First-principles data

compound & theory & result \\
\hline
BaTiO$_3$(110) [P4mm] on top of Sr$_3$As$_4$(010) [Fdd2] & r2SCAN+rVV10 & interface separation energy 0.823 J m-2; shortest distance across the interface 2.31 Å; interface dipole 0.163 eV \\
CaS(100) [Fm$\bar{3}$m] on top of Ge(100) [Fd$\bar{3}$m] & r2SCAN+rVV10 & interface separation energy 0.948 J m-2; shortest distance across the interface 2.51 Å; interface dipole -1.85 eV \\
ScAlO$_3$(001) [Pnma] on top of Y$_3$GaO$_6$(110) [Cmc2$_1$] & r2SCAN+rVV10 & interface separation energy 2.37 J m-2; shortest distance across the interface 1.89 Å; interface dipole 1.50 eV \\
I4/mmm In(101) on Fddd TiSi2(111), fit 2 & r2SCAN+rVV10 & interface separation energy 1.20 J m-2; shortest distance across the interface 2.69 Å; contact potential difference Φ(In) − Φ(TiSi$_2$) -0.612 eV \\